| formula | space group | case | theory | remark | result |
|---|---|---|---|---|---|
| nickel disilicide (NiSi₂) | Fm3̄m | migration of the Ga interstitial | DFT-r2SCAN | - | gallium Bader net charge in the minimum-energy state 0.46 e; magnetic moment of Ga in the lowest-energy state 0 Bohr magnetons; relaxation volume in the lowest-energy state 19.8 Å^3; shortest Ga–Ni interatomic distance in the most stable configuration 2.39 Å; shortest Ga–Si interatomic distance in the most stable configuration 2.54 Å |
| zinc-blende GaAs | F-43m | Mg on Ga's site next to N on As's site, charge -1, atom: Ga with 1 N at 2.02 Å and 3 As at 2.48 to 2.53 Å, 2.0 Å from the defect | DFT-r2SCAN | - | net Bader charge on Ga in the ground state 0.88 e; shift in the QTAIM atomic charge of Ga from its value in the defect-free crystal 0.21 e |
| wurtzite aluminum nitride | P6₃mc | C–Ga complex (CN–GaAl), charge -1, atom: Ga with 1 C at 1.92 Å and 3 N at 1.98 to 1.99 Å, part of the defect | DFT-r2SCAN | - | net Bader charge on Ga in the ground state 1.47 e |
| N₅Ta₄ | I4/m | Ga interstitial (Gaᵢ) | DFT-r2SCAN | - | QTAIM atomic charge q(Ga) 1.72 e; local magnetic moment on Ga 0 Bohr magnetons; Ω_rel 6.0 Å^3; shortest Ga-N interatomic distance 2.08 Å |
| beta-Ga2O3 | C2/m | Hf on Ga's site next to Li on Ga's site, charge -1, on the Ga site with 6 O at 1.94 to 2.07 Å | DFT-r2SCAN | - | QTAIM charge of a single Ga atom 2.8 Å away from the defect centre 2.00 e; QTAIM charge of a single O atom 3.3 Å away from the defect centre -1.31 e; avg. Bader charge (2 O sites, 3.4 Å from defect center) -1.31 e; QTAIM charge of a single O atom 3.5 Å away from the defect centre -1.34 e; QTAIM charge of a single Ga atom 4.0 Å away from the defect centre 2.00 e; QTAIM charge of a single Ga atom 4.1 Å away from the defect centre 1.89 e |
| one Ga atom on a free-standing 1H-WS₂ sheet with an O impurity on one S site of the upper surface | - | where it lands from above | r2SCAN+rVV10 | - | electrons lost by Ga according to Bader charge analysis 0.77 e; nearest-neighbor Ga–O distance 2.06 Å; nearest-neighbor Ga–W distance 3.25 Å |
| H_fcc/Ru(0001) at θ_H = 1 | - | Ga atom (in a molecule with no bond to the surface; bonded to 3 C) of intact adsorbed GaEt3, coverage 0.99 per nm² | r2SCAN on r2SCAN+rVV10 geometries | a charge-transfer final state, so the main line may lie higher | net Bader charge of the core-ionized gallium atom, core-hole charge included 1.32 e; gain in QTAIM electron population of the adsorbate due to the core hole (exaggerates the charge transfer) 0.44 |
| 3C-gallium(III) phosphide | - | Si–vacancy complex (SiGa–VP), charge 0, atom: Ga with 3 P at 2.40 to 2.55 Å and 1 Ga at 2.77 Å, 1.9 Å from the defect | DFT-r2SCAN | the vacancy's electrons may be shared out unevenly | net Bader charge on Ga in the ground state 0.56 e; shift in the QTAIM atomic charge of Ga from its value in the defect-free crystal -0.24 e |
| monoclinic zirconium dioxide | - | Ga–Ge complex (GaZr–GeZr), charge -1, atom: Ga with 5 O at 1.92 to 2.07 Å, part of the defect | DFT-r2SCAN | - | net Bader charge on Ga in the ground state 1.96 e |